Simulation summary

Within RPBE//rev-vdW-DF2, the reaction cyclo[C(C(CH2)(CH3))CHCHC(CH3)CHCH]* + O* → cyclo[C(C(CH)(CH3))CHCHC(CH3)CHCH]* + OH* on Ru(10-11) (remark: not checked against measurements) is found to have a reaction energy at infinite separation of the adsorbed species of 0.40 eV. CaRh3B2 (P6/mmm) (r2SCAN structure) was studied in r2SCAN + Boltzmann transport with a constant mean free path (remark: this method missed its lab check; a component's sign depends on the scattering that is assumed; the bands' parts of the mean Hall coefficient nearly cancel, so unequal scattering could change even its sign), where its ordinary low-field Hall coefficient RH for B ∥ a at 295 K (negative for electrons) equals -0.654 ×10⁻¹⁰ m³/C, its ordinary part of the weak-field Hall coefficient at 295 K for H//c (RH < 0 if electron-like) equals 1.94 ×10⁻¹⁰ m³/C and its directionally averaged low-field Hall coefficient R0 at T = 295 K equals 0.211 ×10⁻¹⁰ m³/C. the gas-phase oxidative addition Rh(acac)(CO) + N2H4 → Rh(acac)(NH2)2(CO) (acac: acetylacetonate) was studied in ωB97M-V//ωB97X-D3(BJ) (remark: spin-contaminated), where its Eckart tunnelling factor κ at 100 °C for the highest TS equals 2.2, its Eckart tunnelling factor κ at 200 °C for the highest TS equals 1.6, its Eckart tunnelling factor κ at 300 °C for the highest TS equals 1.4 and its Eckart tunnelling factor κ at 400 °C for the highest TS equals 1.3. An O atom (bonded to 4 Zn; 3.03 Å from the defect) at an O vacancy (charge +2; the missing O was bonded to 4 Zn; nearest metals Zn at 2.4 Å, Zn at 2.5 Å, Zn at 2.5 Å, Zn at 2.7 Å and Zn at 3.6 Å) in a-GaZnO (Ga:Zn = 1:5) was studied in LAK on r2SCAN geometries (remark: such values missed their lab check; a learned potential made the glass), where its ¹⁷O quadrupole coupling constant (C_Q) equals 2.86 MHz. the gas-phase dissociation NiO2⁺ → NiO + O⁺ was studied in ωB97M-V//ωB97X-D3(BJ) (remark: not checked against measurements; unsure, as CCSD(T) disagrees; spin-contaminated), where its dissociation energy at 0 K equals 6.11 eV. heavily indium-doped 3C-SiC (F-43m, doping concentration 1.8×10²¹ cm⁻³, 3.7% Si-site substitution) (neutral dopants arranged periodically, fixed undoped r2SCAN cell, without spin-orbit interaction) was studied in HSE06 on r2SCAN geometries (remark: not checked against measurements; its carriers are neither clearly free nor bound), where its energy shift of the bottom of the conduction band on doping, with the cores of the host atoms lined up equals 0.105 eV, its Bloch character retained by the conduction band edge equals 97 %, its In share of the CB edge equals 3.6 % and its minority-minus-majority spin splitting of the conduction band minimum (CBM) equals 0.005 eV. Within RPBE at r2SCAN's lattice, a substitutional aluminum impurity at the silicon site (Al_{Si}) in sinoite (Si2N2O) (charge -1, C1 symmetry, atom: the defect's Al, with 1 O and 3 N as neighbours) is found to have an Einstein wavenumber ν̃_E in the stiffest direction with the remaining atoms held fixed of 551 cm^-1. Within LAK on r2SCAN geometries, a Zn atom (bonded to 5 O at 1.93 to 2.43 Å) in a-In–Ga–Zn–O with cation ratio In:Ga:Zn = 1:3:6 (defect-free, melt-quenched sample 3) (remark: such values missed their lab check; a learned potential made the glass) is found to have a ⁶⁷Zn quadrupole coupling constant (C_Q) of -24.1 MHz. TS1 for Y-O cleavage of Y(OH)F(H2O)-OY(OH)2(H2O) (Y2O3 cluster model) by HF + H3O⁺ in aqueous solution (3 further explicit waters, etchant at 1 mol/L, its parts already together, a path on which the metal first binds the new group; at this point: Y-F forms) was studied in ωB97M-V/SMD//B3LYP-D4, where its Wiberg bond index (WBI) for the Y-O bond to the departing group equals 0.50, its charge of the central Y in Knizia's intrinsic atomic orbital scheme equals 1.56 e, its net atomic charge of the leaving O from IAO population analysis equals -0.82 e and its WBI(Y–F, forming) equals 0.08. AlN(10-10), with one OH on each top Al and one H on each top N, after replacing 1.1 OH per nm² by Cl (0.93 nm² surface cell) was studied in HSE06//r2SCAN+rVV10 (remark: the starting surface has a lower form), where its vacuum potential energy step change from the unmodified surface, relative to the deep-slab potential equals 0.35 eV. Within r2SCAN+rVV10, one Cu atom on free-standing monolayer 1H-MoS2 with O in place of one S of the upper face (at the transition state for passing through) is found to have a shortest Cu-Mo distance of 2.37 Å and a sheet deformation energy of 6.46 eV. Ni2Si(100) surface (Pnma, No. 62) (outer planes as cut: Si/Ni/Ni/Ni at depths of 0.0/0.2/0.9/1.3 Å, axes: 5.0 × 3.7 × 7.0 Å) was studied in optB88-vdW//rev-vdW-DF2 (remark: not checked against measurements), where its workfunction equals 4.92 eV. In the lab, Ni2Si (Pnma) shows a work function of 4.9 eV. Within ωB97M-V//r2SCAN+rVV10, MeCHO adsorbed on diamond(100)-(2×1), with one H on each dimer atom (non-dissociative adsorption, θ = 0.99 nm⁻²) (remark: not checked against measurements) is found to have an adsorbate binding energy Eb (more negative = stronger binding) of -0.29 eV. Within transition-state theory on r2SCAN+rVV10, a single Cu adatom on TiN(111), with a full layer of O in the places of the next N, and H on one O in three (remark: this method missed its lab check on barriers; the adatom is only metastable, as it can react with the surface; an idealized termination) is found to have a per-path rate constant for hopping in the lowest-barrier direction at 25 °C of 4.3e+10 s⁻¹ and a per-path rate constant for hopping in the lowest-barrier direction at 100 °C of 1.2e+11 s⁻¹. a free-standing (001) film of 3 cation layers cut from polar orthorhombic (Pca21) Hf0.5Zr0.5O2 (polar axis c, Hf and Zr in alternate planes, bare) was studied in r2SCAN+rVV10 (remark: not checked against measurements; it may have no barrier to the lower form; only metastable; the k-mesh can miss a band edge), where its ionization potential (IP) on the positive-polarization side equals 4.86 eV, its E_vac − E_VBM at the negative polar surface equals 7.25 eV, its electron affinity χ of the positively poled surface equals 2.34 eV, its electron affinity E_vac − EC on the side with negative bound polarization charge equals 4.72 eV and its calculated band gap (counting any surface states) equals 2.52 eV. Within rev-vdW-DF2, Fe grown pseudomorphically on Re(0001) (remark: the same calculation in r2SCAN+rVV10 missed its lab check on wetting) is found to have a ΔEf (ML 1) per atom vs. unstrained bulk metal, negative for wetting of 0.26 eV, a formation energy per atom of monolayer 2 relative to the unstrained bulk metal of 0.02 eV, a formation energy per atom of monolayer 3 relative to the unstrained bulk metal of 0.29 eV, a formation energy of the first monolayer per unit area, from the bulk metal and the bare substrate of 0.63 J/m2, a mean adatom binding energy in the first ML, gas-phase atom reference (positive = bound) of 4.77 eV and an energy change per atom on swapping the first monolayer with the substrate's outermost layer of 0.17 eV.